Calculated properties

Na3Li3Cl4I2 [P2/m, No. 10] by PBEsol+D3(BJ) -> calculated minimum direct band gap 3.010 eV